orthorhombic WRhPt$_3$Ni intermetallic [Cmcm], (110) slab, 8.1 Å thick by hybrid DFT (HSE06) → net spin moment 0.34 μ_B/atom
hexagonal CoNi$_5$ intermetallic [P$\bar{6}$m2], (11$\bar{2}$0) slab, 6.1 Å thick by DFT-PBEsol → net spin moment 0.89 μ_B/atom
tetragonal ScTiCo$_2$ intermetallic [P4/mmm], (110) slab, 4.2 Å thick by DFT (r2SCAN) (remark: doubtful) → net spin moment 0.10 μ_B/atom
monoclinic FeCo$_2$ intermetallic [C2/m], (001) slab, 4.0 Å thick by DFT (r2SCAN) → net spin moment 2.24 μ_B/atom
Ho2CN2O2 [P-3m1, no. 164] by HISS → net spin moment 1.14 μ_B/atom
orthorhombic Mn$_2$NPY [Cmcm] by DFT (LDA) → net spin moment 0.77 μ_B/atom
monoclinic GeMnSe$_4$ [P2/m], sheet, 1-layer slab by rVV10 → net spin moment 0.45 μ_B/atom
Co3PdNi2 [P4/mmm], (101) surface, 9.8 Å film by DFT-PBEsol → net spin moment 1.18 μ_B/atom
trigonal barium iron lead oxide Ba$_3$Fe$_2$PbO$_9$ [P$\bar{3}$m1] by DFT (r2SCAN) → net spin moment 0.53 μ_B/atom
tetragonal Co$_4$Pt intermetallic [I4/m], (110) slab, 8.0 Å thick by DFT-PBEsol → net spin moment 1.51 μ_B/atom
LaPuBr6 [P-3] by PBEsol+SOC → net spin moment 0.58 μ_B/atom
brannerite O$_6$Ti$_2$U by PBEsol+SOC → net spin moment 0.18 μ_B/atom
monoclinic HfZr$_2$Fe$_2$Co$_7$ intermetallic [C2] by DFT (r2SCAN) → net spin moment 1.06 μ_B/atom
CsInVCl6 [P312] by TASK (remark: not the ground state) → net spin moment 0.33 μ_B/atom
monoclinic Nb$_2$Co$_7$ intermetallic [C2/m], (001) slab, 17.5 Å thick by BEEF-vdW → net spin moment 0.74 μ_B/atom
CoNi4Cu3 [P3m1] by DFT (r2SCAN) → net spin moment 0.54 μ_B/atom